Calculated properties

Q: What does r2SCAN give for Pr₂Ni₅B₄ (praseodymium nickel boride) [C2/m] (remark: 4f moments left out)?
A: The net spin moment is 0.00 μ_B/atom.

Task: estimate the r2SCAN result for Cd₂LiSbTe [P4̄m2].
Answer: net spin moment 0.00 μ_B/atom

Q: What does LDA give for Nb₆PdAu intermetallic [Pm3̄]?
A: The net spin moment is 0.00 μ_B/atom.

Task: estimate the r²SCAN+rVV10 result for Sb₂As₂Se₅I₂ [P2].
Answer: net spin moment 0.00 μ_B/atom

Task: estimate the rev-vdW-DF2 result for NbOI₃ [C2].
Answer: net spin moment 0.00 μ_B/atom

Task: estimate the r2SCAN result for VCsTeO₆ [Ima2].
Answer: net spin moment 0.00 μ_B/atom

Task: estimate the r2SCAN result for ScRh₄In₃ intermetallic [Im3̄m].
Answer: net spin moment 0.00 μ_B/atom

Q: What does r2SCAN give for LiFeAl₂ intermetallic [P4/mmm]?
A: The net spin moment is 0.00 μ_B/atom.

Task: estimate the r²SCAN+rVV10 result for RaCuSeF [P4/nmm].
Answer: net spin moment 0.00 μ_B/atom

Task: estimate the r2SCAN result for Th₂SbN₂ [I4/mmm].
Answer: net spin moment 0.00 μ_B/atom

Task: estimate the PBEsol result for Ac₃Os intermetallic [P3̄m1].
Answer: net spin moment 0.00 μ_B/atom

Q: What does r²SCAN+rVV10 give for Zr₂B₂S [P6₃/mmc]?
A: The net spin moment is 0.00 μ_B/atom.

Task: estimate the r2SCAN result for Li₃Pd₂ intermetallic [R3̄m].
Answer: net spin moment 0.00 μ_B/atom

Task: estimate the r2SCAN result for BiThTe (bismuth thorium telluride) [P4/nmm].
Answer: net spin moment 0.00 μ_B/atom

Task: estimate the r2SCAN result for PaN₂ (protactinium nitride) [Fm3̄m].
Answer: net spin moment 0.25 μ_B/atom

Task: estimate the HSE06 result for NbBaO₂N [Pma2].
Answer: net spin moment 0.00 μ_B/atom

Q: What does r2SCAN give for Na₅PbSb (sodium lead antimonide) [Cm]?
A: The net spin moment is 0.00 μ_B/atom.

Q: What does r2SCAN give for YbCdPb intermetallic [P6₃mc]?
A: The net spin moment is 0.00 μ_B/atom.

Task: estimate the r²SCAN+rVV10 result for CuCl [I4/m].
Answer: net spin moment 0.00 μ_B/atom

Task: estimate the r2SCAN result for CsAgPb₃ intermetallic [I4mm].
Answer: net spin moment 0.00 μ_B/atom

Q: What does r2SCAN give for Ba₄Pd₃Si₅ (barium palladium silicide) [P6̄m2]?
A: The net spin moment is 0.00 μ_B/atom.

Q: What does r2SCAN give for SmO2H [R-3m] (remark: 4f moments left out)?
A: The net spin moment is 0.00 μ_B/atom.

Task: estimate the PBE result for Ca₂Cd₃ intermetallic [P4/mbm].
Answer: net spin moment 0.00 μ_B/atom

Q: What does r²SCAN+rVV10 give for BaZnBi2 [I4/mmm]?
A: The net spin moment is 0.00 μ_B/atom.

Q: What does rev-vdW-DF2 give for Ti₂SiAsTe₂ [P4̄m2]?
A: The net spin moment is 0.00 μ_B/atom.

Q: What does r2SCAN give for RbHTe [P6₃mc]?
A: The net spin moment is 0.00 μ_B/atom.

Q: What does r²SCAN+rVV10 give for SrP2 [P21/m]?
A: The net spin moment is 0.00 μ_B/atom.

Q: What does r2SCAN give for marcasite FeTe₂ [Pnnm]?
A: The net spin moment is 0.00 μ_B/atom.

Q: What does PBE give for TeO₂ [P2₁/c]?
A: The net spin moment is 0.00 μ_B/atom.

Q: What does r2SCAN give for Ba₂Si₂TeO₈ [P4bm]?
A: The net spin moment is 0.00 μ_B/atom.

Q: What does r2SCAN give for PbV₂O₆ (lead vanadium oxide) [C2/m]?
A: The net spin moment is 0.00 μ_B/atom.

Q: What does r2SCAN give for BaGeB₂O₆ [R3̄]?
A: The net spin moment is 0.00 μ_B/atom.